{"formula": "(010)-oriented C4 Ta3 Zr1 surface", "sg": "P2_1/m", "case": "thickness t = 4.8 Å", "xc": "PBE", "workfunction [eV]": 3.95}